Calculated properties

We ran r2SCAN meta-GGA on LaZn2 (space group Fd-3m) and found that its states at the Fermi level per eV per atom of its element (La 5d) is 0.73, its states at the Fermi level per eV per atom of its element (La 4f) is 0.10 and its states at the Fermi level per eV per atom of its element (Zn 3d) is 0.008.

We ran r2SCAN meta-GGA on Sr2PdZn4Ga3 (space group P-4m2) and found that its states at the Fermi level per eV per atom of its element (Sr 4d) is 0.44, its states at the Fermi level per eV per atom of its element (Pd 4d) is 0.23, its states at the Fermi level per eV per atom of its element (Zn 3d) is 0.013, its states at the Fermi level per eV per atom of its element (Ga 4s) is 0.039 and its states at the Fermi level per eV per atom of its element (Ga 4p) is 0.58.

When Ba2PdPt3Bi4 (space group P-4m2) is calculated with r2SCAN+rVV10, the states at the Fermi level per eV per atom of its element (Ba 5d) is 0.48, the states at the Fermi level per eV per atom of its element (Pd 4d) is 0.39, the states at the Fermi level per eV per atom of its element (Pt 5d) is 0.37, the states at the Fermi level per eV per atom of its element (Bi 6s) is 0.054 and the states at the Fermi level per eV per atom of its element (Bi 6p) is 0.56.

We ran r2SCAN meta-GGA on Ni2ZnGa (space group P4/mmm) and found that its states at the Fermi level per eV per atom of its element (Ni 3d) is 0.66, its states at the Fermi level per eV per atom of its element (Zn 3d) is 0.012, its states at the Fermi level per eV per atom of its element (Ga 4s) is 0.056 and its states at the Fermi level per eV per atom of its element (Ga 4p) is 0.35.

When MgPdIr2O6 (space group Cmmm) is calculated with r2SCAN meta-GGA, the states at the Fermi level per eV per atom of its element (Pd 4d) is 0.46, the states at the Fermi level per eV per atom of its element (Ir 5d) is 1.09 and the states at the Fermi level per eV per atom of its element (O 2p) is 0.21.

We ran r2SCAN meta-GGA on CaLaAu2 (space group Fm-3m) and found that its states at the Fermi level per eV per atom of its element (Ca 3d) is 0.42, its states at the Fermi level per eV per atom of its element (La 5d) is 1.07, its states at the Fermi level per eV per atom of its element (La 4f) is 0.15 and its states at the Fermi level per eV per atom of its element (Au 5d) is 0.075.

We ran r2SCAN+rVV10 on Co3PtSe8 (space group C2/m) and found that its states at the Fermi level per eV per atom of its element (Co 3d) is 0.61, its states at the Fermi level per eV per atom of its element (Pt 5d) is 0.14 and its states at the Fermi level per eV per atom of its element (Se 4p) is 0.50.

When Fe2Ni3Ir2 (space group C2/m) is calculated with r2SCAN meta-GGA, the states at the Fermi level per eV per atom of its element (Fe 3d) is 0.46, the states at the Fermi level per eV per atom of its element (Ni 3d) is 0.87 and the states at the Fermi level per eV per atom of its element (Ir 5d) is 1.00.

When V6Rh5Pd (space group Pm) is calculated with r2SCAN meta-GGA, the states at the Fermi level per eV per atom of its element (V 3d) is 0.73, the states at the Fermi level per eV per atom of its element (Rh 4d) is 0.23 and the states at the Fermi level per eV per atom of its element (Pd 4d) is 0.19.

When La2Rh4AuSn3 (space group P-4m2) is calculated with r2SCAN meta-GGA, the states at the Fermi level per eV per atom of its element (La 5d) is 0.56, the states at the Fermi level per eV per atom of its element (La 4f) is 0.084, the states at the Fermi level per eV per atom of its element (Rh 4d) is 0.46, the states at the Fermi level per eV per atom of its element (Au 5d) is 0.13, the states at the Fermi level per eV per atom of its element (Sn 5s) is 0.062 and the states at the Fermi level per eV per atom of its element (Sn 5p) is 0.37.

When Y3Mg2Au3Zn (space group Amm2) is calculated with r2SCAN meta-GGA, the states at the Fermi level per eV per atom of its element (Y 4d) is 1.16, the states at the Fermi level per eV per atom of its element (Au 5d) is 0.063 and the states at the Fermi level per eV per atom of its element (Zn 3d) is 0.006.

When YMo2Si2C (space group P4/mmm) is calculated with r2SCAN meta-GGA, the states at the Fermi level per eV per atom of its element (Y 4d) is 0.33, the states at the Fermi level per eV per atom of its element (Mo 4d) is 0.86, the states at the Fermi level per eV per atom of its element (Si 3p) is 0.19 and the states at the Fermi level per eV per atom of its element (C 2p) is 0.19.

We ran r2SCAN meta-GGA on Mo3Cr (space group Fm-3m) and found that its states at the Fermi level per eV per atom of its element (Mo 4d) is 0.42 and its states at the Fermi level per eV per atom of its element (Cr 3d) is 0.41.

When V6IrSb (space group Pm-3) is calculated with r2SCAN meta-GGA, the states at the Fermi level per eV per atom of its element (V 3d) is 1.11, the states at the Fermi level per eV per atom of its element (Ir 5d) is 0.38, the states at the Fermi level per eV per atom of its element (Sb 5s) is 0.035 and the states at the Fermi level per eV per atom of its element (Sb 5p) is 0.20.

We ran r2SCAN meta-GGA on La2Ir4Sb3As (space group P-4m2) and found that its states at the Fermi level per eV per atom of its element (As 4p) is 0.19.

When WNi4Pd3 (space group I4/mmm) is calculated with r2SCAN meta-GGA, the states at the Fermi level per eV per atom of its element (W 5d) is 0.89, the states at the Fermi level per eV per atom of its element (Ni 3d) is 0.59 and the states at the Fermi level per eV per atom of its element (Pd 4d) is 0.48.